First-principles data

hcp-Ru STGB (112̄2)[11̄00] with Si solute, Ru-site substitution at the loosest site, GB area per solute 0.95 nm²
functional: r2SCAN
remark: this method missed its lab check
ΔE_seg (bulk Ru substitutional reference, negative = exothermic segregation): -0.21 eV

Al at the coincidence interface of Ru(0001) with N-terminated TiN(111), substituting for Ru 0.8 Å from the interface plane, one solute atom per 1.01 nm², matched at 16:13 surface cells, rotated by 13.9°, TiN strained by 0.3% and 0.3%
functional: r2SCAN
remark: not checked against measurements; an idealized interface, with no sites tried inside the TiN
ΔE_seg (bulk Ru substitutional reference, negative = exothermic segregation): -0.86 eV

Zn segregated to the coincidence interface between Ru(0001) and Si-terminated 3C-SiC(111), 1 solute per 0.76 nm², 4:3 surface unit cell match, twist angle 30°, SiC strain 1.4% and 1.4%
functional: PBEsol
remark: not checked against measurements; an idealized interface, with no sites tried inside the SiC
segregation energy at the preferred site with respect to the substitutional position in bulk Ru (negative = exothermic): -0.68 eV

Ta at the coincidence-lattice interface of Ru(0001) on Ti(0001), 1.01 nm² of interface per solute atom, supercell with 16:13 surface cells, rotation angle 13.9°, in-plane strains in Ti of 2.2% and 2.2%
functional: r2SCAN
remark: not checked against measurements; an idealized interface, with no sites tried inside the Ti
segregation energy at the preferred site with respect to the substitutional position in bulk Ru (negative = exothermic): -0.25 eV

molybdenum at the coincidence-lattice interface between Ru(0001) and the Ta-terminated (0001) face of WC-type TaN, 1 solute per 1.01 nm², 16:13 surface unit cell match, twist angle 13.9°, TaN strain 2.2% and 2.2%
functional: RPBE
remark: not checked against measurements; an idealized interface, with no sites tried inside the TaN
segregation energy at the preferred site with respect to the substitutional position in bulk Ru (negative = exothermic): -0.11 eV